Computed values

formula, space group, case, method, remark, result
4H-SiC, -, "F(C)–V(C) center, most stable geometry for each charge state", DD-r²SCAN, not checked against measurements, "charge-state -1 relaxation volume, Fermi level pinned to the valence band edge 4.1 Å3; relaxation volume for q = -1, EF at the CBM 3.6 Å3; biaxial strain coefficient of the formation energy ((001) plane, tensile strain positive) in charge state -1, Fermi energy at the valence-band maximum -76 meV/%; rate of change of the formation energy with uniaxial-stress tensile strain along [100], q = -1, Fermi energy at the valence band edge, lowest value over orientations -111 meV/%; formation energy change per unit tensile strain under [100] uniaxial stress, highest value over orientations, q = -1, EF at the valence band maximum 20 meV/%"
sinoite (Si2N2O), -, "Sb(Si) center, most stable geometry for each charge state", r2SCAN, not checked against measurements, "charge-state +1 relaxation volume, Fermi level pinned to the valence band edge 6.4 Å3; relaxation volume for q = +1, EF at the CBM 17.0 Å3; biaxial strain coefficient of the formation energy ((001) plane, tensile strain positive) in charge state +1, Fermi energy at the valence-band maximum -90 meV/%; ∂E_form/∂ε for [100] uniaxial loading with free lateral relaxation, tensile strain positive, charge +1, Fermi energy at the VBM -34 meV/%"
β-Si3N4, P63/m, "Pb on Si's site, in its lowest form at each charge", DD-r²SCAN, not checked against measurements, "relaxation volume of the defect with charge 0 14.4 Å3; dE_f/dε for biaxial strain in the (001) plane, tension positive, q = 0 -360 meV/%; dE_f/dε for uniaxial stress ∥ [100] (ε > 0 in tension, q = 0, min. over orientations) -128 meV/%; strain derivative of the defect formation energy for uniaxial stress along [100] (tensile strain positive), charge state 0, maximum over defect orientations -75 meV/%"
sapphire (Al2O3), -, "Al(i) center, most stable geometry for each charge state", DD-r²SCAN, not checked against measurements, "charge-state +3 relaxation volume, Fermi level pinned to the valence band edge 12.4 Å3; relaxation volume for q = +3, EF at the CBM 36.6 Å3; biaxial strain coefficient of the formation energy ((001) plane, tensile strain positive) in charge state +3, Fermi energy at the valence-band maximum 142 meV/%; ∂E_form/∂ε for [100] uniaxial loading with free lateral relaxation, tensile strain positive, charge +3, Fermi energy at the VBM 50 meV/%"
c-Si, -, "N(Si) center, most stable geometry for each charge state", HSE06, -, "relaxation volume of the defect with charge 0 -18.9 Å3; dE_f/dε for biaxial strain in the (001) plane, tension positive, q = 0 145 meV/%; dE_f/dε for uniaxial stress ∥ [110] (ε > 0 in tension, q = 0, min. over orientations) 8 meV/%; strain derivative of the defect formation energy for uniaxial stress along [110] (tensile strain positive), charge state 0, maximum over defect orientations 128 meV/%"
diamond-cubic Ge, Fd-3m, "Fe(i) center, most stable geometry for each charge state", HSE06, -, "charge-state +1 relaxation volume, Fermi level pinned to the valence band edge 9.5 Å3; relaxation volume for q = +1, EF at the CBM 17.6 Å3; biaxial strain coefficient of the formation energy ((001) plane, tensile strain positive) in charge state +1, Fermi energy at the valence-band maximum -56 meV/%; rate of change of the formation energy with uniaxial-stress tensile strain along [110], q = +1, Fermi energy at the valence band edge, lowest value over orientations -31 meV/%; formation energy change per unit tensile strain under [110] uniaxial stress, highest value over orientations, q = +1, EF at the valence band maximum -24 meV/%"
baddeleyite-type HfO2, -, "N(O) center, most stable geometry for each charge state", r2SCAN, not checked against measurements, "charge-state +2 relaxation volume, Fermi level pinned to the valence band edge 2.9 Å3; relaxation volume for q = +2, EF at the CBM 4.7 Å3"
Ir, Fm-3m, Se(Ir) center, r2SCAN, -, "relaxation volume V_rel calculated with a supercell of 216 lattice sites 3.8 Å3; shortest defect–Ir distance 2.56 Å; Δr(Se), displacement of the defect atom from the site centre 0.30 Å; Bader charge of the Se defect atom 0.15 e"
NiSi2, Fm-3m, Sb on Si's site, r2SCAN, not checked against measurements, "Ω_rel 14.2 Å3; slope of the defect formation energy versus biaxial strain in the (001) plane (tensile positive) -88 meV/%; slope of defect formation energy vs. axial tensile strain, uniaxial stress in the [100] direction -26 meV/%"
zinc-blende SiGe, -, "P(Ge)–O(i) center, ordered alloy, lowest-energy configuration for each charge state", DD-r²SCAN, not checked against measurements, "charge-state -1 relaxation volume, Fermi level pinned to the valence band edge -0.2 Å3; relaxation volume for q = -1, EF at the CBM 2.5 Å3; minimum dE_f/dε over defect orientations for biaxial tensile strain in the (001) plane, q = -1, EF at the VBM -20 meV/%; max. slope of formation energy vs. (001) biaxial tensile strain across orientational variants of the defect, q = -1, EF = VBM 43 meV/%; rate of change of the formation energy with uniaxial-stress tensile strain along [110], q = -1, Fermi energy at the valence band edge, lowest value over orientations -10 meV/%; formation energy change per unit tensile strain under [110] uniaxial stress, highest value over orientations, q = -1, EF at the valence band maximum 37 meV/%"
Mo3Al, Pm-3n, Ni on Al's site, r2SCAN, -, relaxation volume V_rel calculated with a supercell of 216 lattice sites -3.0 Å3; shortest defect–Mo distance 2.73 Å; Bader charge of the Ni defect atom -0.57 e
B4 ZnO, -, "Mg(Zn)–V(Zn) center, at the lowest point of the migration energy curve", r2SCAN, a rival form or path lies close; not checked against measurements, "charge-state -2 relaxation volume, Fermi level pinned to the valence band edge 0.1 Å3; relaxation volume for q = -2, EF at the CBM -3.2 Å3"
W, Im-3m, Pt(W) center, PBEsol, this method missed its lab check, "Ω_rel -0.3 Å3; slope of the defect formation energy versus biaxial strain in the (110) plane (tensile positive) 6 meV/%; slope of defect formation energy vs. axial tensile strain, uniaxial stress in the [100] direction 2 meV/%"
monoclinic Ga2O3, -, "C(O)–Li(i) center, most stable geometry for each charge state", HSE06, not checked against measurements, "charge-state -1 relaxation volume, Fermi level pinned to the valence band edge 14.7 Å3; relaxation volume for q = -1, EF at the CBM 7.3 Å3; biaxial strain coefficient of the formation energy ((001) plane, tensile strain positive) in charge state -1, Fermi energy at the valence-band maximum -268 meV/%; ∂E_form/∂ε for [100] uniaxial loading with free lateral relaxation, tensile strain positive, charge -1, Fermi energy at the VBM -146 meV/%"
α-MoSi2, I4/mmm, In(Mo) center, r2SCAN, not checked against measurements, "Ω_rel 11.3 Å3; slope of the defect formation energy versus biaxial strain in the (001) plane (tensile positive) -336 meV/%; slope of defect formation energy vs. axial tensile strain, uniaxial stress in the [100] direction -128 meV/%"
body-centered cubic Nb, -, "Mo(Nb)–V(Nb) center, at the lowest point of the migration energy curve", r2SCAN, a rival form or path lies close; the same calculation in PBEsol missed its lab check, Ω_rel -10.4 Å3
Al3Sc, Pm-3m, Si on Al's site, r2SCAN, -, relaxation volume V_rel calculated with a supercell of 216 lattice sites -3.7 Å3; shortest defect–Sc distance 2.83 Å; Bader charge of the Si defect atom -1.60 e
CsCl-type NiAl, -, P(Al) center, r2SCAN, not checked against measurements, "Ω_rel -1.9 Å3; slope of the defect formation energy versus biaxial strain in the (001) plane (tensile positive) 15 meV/%; slope of defect formation energy vs. axial tensile strain, uniaxial stress in the [100] direction 5 meV/%"
alpha-quartz SiO2, P3221, "Zr on Si's site, in its lowest form at each charge", r2SCAN, not checked against measurements, "relaxation volume of the defect with charge 0 22.0 Å3; dE_f/dε for biaxial strain in the (001) plane, tension positive, q = 0 -92 meV/%; dE_f/dε for uniaxial stress ∥ [100] (ε > 0 in tension, q = 0, min. over orientations) -68 meV/%; strain derivative of the defect formation energy for uniaxial stress along [100] (tensile strain positive), charge state 0, maximum over defect orientations 21 meV/%"
B2 RuAl, Pm-3m, Sc(Ru) center, PBEsol, not checked against measurements, "Ω_rel 8.3 Å3; slope of the defect formation energy versus biaxial strain in the (001) plane (tensile positive) -119 meV/%; slope of defect formation energy vs. axial tensile strain, uniaxial stress in the [100] direction -40 meV/%"
Pd, Fm-3m, "interstitial chlorine (Cl(i)) diffusion, Cl in 7-fold Pd coordination at the rate-determining saddle point for three-dimensional diffusion", r2SCAN, "run without spin, though r2SCAN would give the crystal moments; rough, from a coarse k-mesh", Ω_rel 25.9 Å3
InGaZnO4, P2/m, "Hf(In)–Zn(Ga) center, ordered-cation model, ground-state structure for each q", HSEsol, not checked against measurements, "relaxation volume of the defect with charge 0 1.4 Å3; dE_f/dε for biaxial strain in the (001) plane, tension positive, q = 0 -26 meV/%; ∂E_form/∂ε for [100] uniaxial loading with free lateral relaxation, tensile strain positive, charge 0 -9 meV/%"
c-In2O3, -, "Li(In) center, most stable geometry for each charge state", HSE06, not checked against measurements, "relaxation volume of the defect with charge 0 -2.8 Å3; lower bound over defect orientations of the formation energy change per unit tensile biaxial strain in the (001) plane, defect charge 0 -27 meV/%; upper bound over defect orientations of the formation energy change per unit tensile biaxial strain in the (001) plane, defect charge 0 127 meV/%; dE_f/dε for uniaxial stress ∥ [110] (ε > 0 in tension, q = 0, min. over orientations) -9 meV/%; strain derivative of the defect formation energy for uniaxial stress along [110] (tensile strain positive), charge state 0, maximum over defect orientations 93 meV/%"
monoclinic ZrO2, P21/c, "Al on Zr's site next to a vacancy of O, in its lowest form at each charge", r2SCAN, not checked against measurements, "charge-state -1 relaxation volume, Fermi level pinned to the valence band edge -3.4 Å3; relaxation volume for q = -1, EF at the CBM -3.6 Å3; biaxial strain coefficient of the formation energy ((001) plane, tensile strain positive) in charge state -1, Fermi energy at the valence-band maximum 112 meV/%; ∂E_form/∂ε for [100] uniaxial loading with free lateral relaxation, tensile strain positive, charge -1, Fermi energy at the VBM -26 meV/%"